- S₆SnTiZr (space group R3, rhombohedral), -1% biaxial strain parallel to (0001): HSE06+D3 strain normal to the (0001) plane 0.501 %
- MnNi₅ (space group P6̄2m, hexagonal), -2.25% biaxial strain parallel to (0001): DFT (PBEsol) strain normal to the (0001) plane 1.347 %
- TiPt2Se3Te3 (space group P31m), -1.2% biaxial strain in the (0001) plane: r²SCAN+D3(BJ) strain normal to the (0001) plane 2.388 %
- Mo₃NbSe₆Te₂ (space group P3m1, trigonal), +0.8% biaxial strain parallel to (0001): r²SCAN+D3(BJ) strain normal to the (0001) plane -0.364 %
- Nb2SiC (space group P63/mmc), -1% biaxial strain in the (0001) plane: r2SCAN meta-GGA strain normal to the (0001) plane 0.990 %
- IrLa₆O₁₂ (space group R3̄, rhombohedral), +1% biaxial strain parallel to (0001): r2SCAN meta-GGA strain normal to the (0001) plane -0.827 %
- Hf₂N₅NbTi₂ (space group R3̄m, rhombohedral), +1.2% biaxial strain parallel to (0001): r2SCAN meta-GGA strain normal to the (0001) plane -0.932 %
- 21H-SiC (space group P3m1), +1.5% biaxial strain in the (0001) plane: r2SCAN meta-GGA strain normal to the (0001) plane -0.261 %
- Se₆TaTiZr (space group P3m1, trigonal), +3% biaxial strain parallel to (0001): r²SCAN+rVV10 strain normal to the (0001) plane -1.510 %
- C₇Si₅Ti₂ (space group R3m, rhombohedral), -1.5% biaxial strain parallel to (0001): r2SCAN meta-GGA strain normal to the (0001) plane 0.589 %
- Mo₂PtSe₂Te₄ (space group P6̄m2, hexagonal), +1% biaxial strain parallel to (0001): r²SCAN+rVV10 strain normal to the (0001) plane -0.816 %
- CaCdPH (space group P63mc), -2% biaxial strain in the (0001) plane: HSE06 hybrid DFT strain normal to the (0001) plane 1.945 %
- As₃Ba₅ (space group P6₃/mcm, hexagonal), +1.5% biaxial strain parallel to (0001): r2SCAN meta-GGA strain normal to the (0001) plane -1.683 %
- Ga5N2PAs2 (space group R3m), -0.8% biaxial strain in the (0001) plane: r2SCAN meta-GGA strain normal to the (0001) plane 0.390 %
- CoIr₂Zr₄ (space group R3̄m, rhombohedral), -1% biaxial strain parallel to (0001): DFT (PBEsol) strain normal to the (0001) plane 1.453 %
- TiVN2 (space group R-3m), -2.25% biaxial strain in the (0001) plane: r2SCAN meta-GGA strain normal to the (0001) plane 1.850 %
- C₃GaTi₄ MAX phase, -1% biaxial strain parallel to (0001): r2SCAN meta-GGA strain normal to the (0001) plane 0.492 %
- SrAg4Zn (space group P-6m2), +1% biaxial strain in the (0001) plane: r2SCAN meta-GGA strain normal to the (0001) plane -0.734 %
- AsIn₅Sb₄ (space group R3m, rhombohedral), +4.5% biaxial strain parallel to (0001): r2SCAN meta-GGA strain normal to the (0001) plane -2.468 %
- Ga₃SSe₂ (space group P3m1, trigonal), +1.5% biaxial strain parallel to (0001): HSE06+D3 strain normal to the (0001) plane -0.993 %
- CuInSe₂ (space group R3̄m, rhombohedral), -1.5% biaxial strain parallel to (0001): r2SCAN meta-GGA strain normal to the (0001) plane 1.301 %
- GeSi₄Sn₃ (space group P3m1, trigonal), -0.8% biaxial strain parallel to (0001): r2SCAN meta-GGA strain normal to the (0001) plane 0.307 %
- C₅MoSi₄ (space group R3m, rhombohedral), -0.5% biaxial strain parallel to (0001): r2SCAN meta-GGA strain normal to the (0001) plane 0.155 %
- R-phase NiTi (space group P3̄, trigonal), -2% biaxial strain parallel to (0001): r2SCAN meta-GGA strain normal to the (0001) plane 2.806 %
- NbPtSnTe₆ (space group R3, rhombohedral), -1% biaxial strain parallel to (0001): r²SCAN+rVV10 strain normal to the (0001) plane 1.312 %
- C₃TiV₃ (space group R3m, rhombohedral), -1.5% biaxial strain parallel to (0001): r2SCAN meta-GGA strain normal to the (0001) plane 1.105 %
- hexagonal Ge₃Mn₅ (space group P6₃/mcm, hexagonal), -1.2% biaxial strain parallel to (0001): DFT (PBEsol) strain normal to the (0001) plane 0.435 %
- S₂Se₂Te₂W₃ (space group P3m1, trigonal), -2% biaxial strain parallel to (0001): r²SCAN+D3(BJ) strain normal to the (0001) plane 0.701 %
- CdZn5Se4Te2 (space group P31m), +0.8% biaxial strain in the (0001) plane: HSE06 hybrid DFT strain normal to the (0001) plane -0.476 %
- C₂GaW₃ (space group P6₃/mmc, hexagonal), -2.4% biaxial strain parallel to (0001): r2SCAN meta-GGA strain normal to the (0001) plane 2.558 %
- Mg₂PbSe₂SnTe₂ (space group P3m1, trigonal), -2% biaxial strain parallel to (0001): HSE06 hybrid DFT strain normal to the (0001) plane 1.224 %
- CaSnO3 (space group R-3), -4.5% biaxial strain in the (0001) plane: HSE06 hybrid DFT strain normal to the (0001) plane 4.084 %